First-principles data

- AlScAs2 (P3m1, no. 156): HSE06 calculated band gap 2.3 eV
- Sb2SSeTe (R3m, no. 160), +1.5% biaxial strain in the (0001) plane: LDA calculated band gap 0.3 eV
- t-HfO2, -1% biaxial strain in the (001) plane: HSE06@PBE calculated band gap 6.5 eV [expt.: unstrained HfO2 (monoclinic, P21/c): band gap 5.7 eV]
- cubic BiLi3: PBE+D3(BJ) calculated band gap 0.4 eV [expt.: band gap 0.7 eV (thermal gap)]
- VCr3TaN5 (Cm, no. 8), +3.6% uniaxial strain along [010]: PBEsol calculated band gap 0.0 eV
- NbCoPb (F-43m), +1.5% biaxial strain in the (110) plane: GW (G0W0 from PBE) calculated band gap 0.9 eV
- CuMg3O4 (C2/m, no. 12): PBE+D3(BJ) calculated band gap 1.2 eV
- InAlO3 (Cc), -1.5% uniaxial strain along [010]: revPBE calculated band gap 2.4 eV
- InAlSc8N10 (P2/m, no. 10), +4.5% biaxial strain in the (001) plane, other dimensions held: HSE06 (remark: doubtful: the step to a band edge, which was taken from another method's bands, may not hold here) calculated band gap 1.3 eV
- Pb2Zn3Ag3 (Pmm2, no. 25), on the lattice of Ag3Zn3Sn2: PBE calculated band gap 0.0 eV
- Al2PtCo (P4/mmm, no. 123), on the lattice of CoNiAl2: PBEsol calculated band gap 0.0 eV
- berlinite (AlPO4), at 5 GPa: PBEsol calculated band gap 5.9 eV [expt.: AlPO4 (phase not stated) at ambient pressure: optical gap 8.1 eV]